With rVV10, we obtain for antimonselite (antimony(III) selenide) (uniaxial strain ε = -2% along [001]) a strain energy of 1.296 meV/atom and a tension-positive uniaxial stress of -0.725 GPa.

Calculations on SnSiGe2 [P-4m2] (at 2 GPa) with PBEsol on HSE06 bands + spin-orbit coupling (remark: doubtful) yield a c-axis hole mobility at 300 K of 3172 cm²/Vs.

Calculations on Cs2HfBr6 [Fm-3m] (on the lattice of Cs2HfI6) with HSE yield a calculated VBM–CBM gap of 4.64 eV.

With r2SCAN+D3(BJ), we obtain for chalcopyrite silver aluminum disulfide a calculated lowest direct band-gap energy E_dir of 2.494 eV. In experiments on it, the band gap is 3.13 eV (chalcopyrite).

With GAM, we obtain for LuAlBr4Cl2 [C2] an electron effective mass m* of 0.61 m_0.

Calculations on AuBiW2O8 [P-1] with GGA-PBEsol yield a mass density of 8.996 g/cm3, a mean nearest-neighbour (NN) spacing of 1.891 Å, a cell parameter a of 5.084 Å, a lattice parameter b of 6.037 Å, a length of lattice vector c of 6.237 Å and a mean Au-site bond distance (CN = 2) of 1.978 Å.

With r²SCAN, we obtain for Na2La4Ta2S11O [P1] (at 6 GPa) a calculated lowest direct band-gap energy E_dir of 1.672 eV.

Calculations on BaInAlGe2 [P3m1] with GGA-PBEsol yield a lowest zone-center optical phonon frequency (negative if imaginary) of 51.79 cm^-1.

Calculations on Ti2NbAl2 [Amm2] with optB88-vdW (remark: doubtful: it includes the strain energy of another functional's geometry) yield an enthalpy of formation of -0.24 eV/atom.

With GGA-PBEsol, we obtain for WRu2Pd [P4/mmm] a lowest zone-center optical phonon frequency (negative if imaginary) of 52.91 cm^-1, a basal-plane resistivity due to electron-phonon scattering at 300 K of 10.71 uOhm cm, a c-axis ρe-ph at 300 K of 12.32 uOhm cm, an electron-phonon coupling constant λ of 0.337 and an average distance an electron travels between collisions at 300 K of 10.16 nm.

Calculations on TlInZnSiTe4 [I222] (+1.5% [100] uniaxial strain, lateral dimensions fixed) with GGA-PBEsol yield a calculated VBM–CBM gap of 0.00 eV.

With HSE, we obtain for BaMgAg2 [R-3m] a second-order elastic constant C13 of 15.91 GPa, a second-order elastic constant C33 of 43.07 GPa, a second-order elastic constant C44 of 11.96 GPa, a ν_VRH of 0.288, a longitudinal sound velocity vl (polycrystalline) of 3.104 km/s and a vt (polycrystal) of 1.692 km/s.

With HSE, we obtain for TaVAsP [Imm2] a calculated VBM–CBM gap of 0.00 eV.

With GGA-PBEsol, we obtain for Mg4HgS2Se3 [R3m] (remark: without LO-TO splitting) an ω_max(Γ) of 376 cm^-1.

With r2SCAN+SOC, we obtain for Ca2Mg3Ag [R-3m] (remark: doubtful: it includes the strain energy of another functional's geometry) an enthalpy of formation of -0.17 eV/atom.

With rVV10, we obtain for In2BaCl2Br2 [C2/m] (remark: without LO-TO splitting) an ω_max(Γ) of 172 cm^-1.

Calculations on RbLiZrF6 [P312] with PET-MAD-S 1.6 (machine-learned potential) (remark: without LO-TO splitting) yield an ω_max(Γ) of 569 cm^-1.

Calculations on CaTlO6I [P312] with PBEsol+D3 yield a calculated lowest direct band-gap energy E_dir of 1.256 eV.

Calculations on MnRu2As [Fm-3m] with r2SCAN+rVV10 yield a near-Fermi-level density of states (DOS, window half-width ≈ 0.2 eV) of 0.571 states/eV per atom, an average Fermi velocity of 3.388 10⁵ m/s, a spin polarization around the Fermi energy of 91.74 % and a maximum site-projected spin moment of 3.639 Bohr magnetons.

With HSE, we obtain for Ba2CrSbO6 [Fm-3m] (+1.5% biaxial strain in the (111) plane) (remark: without LO-TO splitting) an ω_max(Γ) of 738 cm^-1.

Calculations on magnesium hexafluorostannate (MgSnF6) [Fm-3m] (at 4 gigapascals) with LC-ωPBE yield a calculated VBM–CBM gap of 13.78 eV.

With optB88-vdW, we obtain for LaZnSi [Imma] a near-Fermi-level density of states (DOS, window half-width ≈ 0.2 eV) of 0.534 states/eV per atom.

Calculations on RbMgSbCl6 [P312] with HSE yield a calculated lowest direct band-gap energy E_dir of 4.441 eV.

With GGA-PBEsol, we obtain for GaSb3As4 [P-3m1] (remark: without LO-TO splitting) an ω_max(Γ) of 184 cm^-1.

Calculations on ordered Si0.5Sn0.5 [P6_3mc] (-1% (0001) biaxial strain) with r²SCAN yield a strain energy of 2.658 meV/atom and a ⟨σ∥⟩ (tension positive) of -1.592 GPa.

Calculations on In2GaAlO6 [P-6m2] (at 10 gigapascals) with GGA-PBEsol yield a calculated lowest direct band-gap energy E_dir of 2.492 eV.

Calculations on stannite Cu2HgGeS4 with PET-OMat-S (machine-learned potential) (remark: without LO-TO splitting) yield an ω_max(Γ) of 349 cm^-1.

Calculations on Ti2CoH2 [I4/mmm] with HSE yield a near-Fermi-level density of states (DOS, window half-width ≈ 0.2 eV) of 0.318 states/eV per atom, a spin polarization around the Fermi energy of 54.40 % and a maximum site-projected spin moment of 1.778 Bohr magnetons.

Calculations on Ti2CuB2 [P4/mbm] with DFT-LDA yield a near-Fermi-level density of states (DOS, window half-width ≈ 0.2 eV) of 0.567 states/eV per atom.

Calculations on ZrRuAu2 [P4/mmm] with r²SCAN yield a V/N of 16.9 Å³/atom.

With WC, we obtain for V2MnIr2Ru [I4mm] a near-Fermi-level density of states (DOS, window half-width ≈ 0.4 eV) of 1.206 states/eV per atom, a spin polarization around the Fermi energy of -16.24 % and a maximum site-projected spin moment of 3.436 Bohr magnetons.

Calculations on FeNi2Te4 [C2/m] with r²SCAN (remark: without LO-TO splitting) yield an ω_max(Γ) of 209 cm^-1.